Calculated properties

Compound, Functional, Remark, Result
*CHCHC(O)CHC → *CCHC(O)CHC + *H over Ru(0001), r2SCAN+rVV10//rev-vdW-DF2, the same calculation in rev-vdW-DF2 missed its lab check, activation barrier from the adsorbed reactant 0.27 eV
*BH3 → *BH2 + *H over Mo(110), rev-vdW-DF2, this method missed its lab check, activation barrier from the adsorbed reactant 0.40 eV; energy of the transition state relative to the gas-phase reactant -2.57 eV